DFT results

Within r2SCAN, MoSTe (space group #12) is found to have a mean density of states in a window of roughly ±0.2 eV centred on EF of 0.333 states/eV per atom.